amorphous Ga-Zn oxide (Ga:Zn = 5:1), Ga atom (bonded to 4 O and 1 H; to 5 O without the defect; 2.08 Å from the defect) at an O vacancy holding two H (charge +2; as one H on metal and a hydroxyl; the missing O was bonded to 2 Ga and 1 Zn; nearest metals Ga at 1.8 Å, Ga at 2.1 Å, Zn at 2.5 Å, Ga at 2.9 Å and Ga at 3.1 Å) by HSE06 on r²SCAN geometries (remark: such values missed their lab check; a learned potential made the glass; the sign means little, as η is near 1) → ⁷¹Ga quadrupole coupling constant (C_Q) -18.8 MHz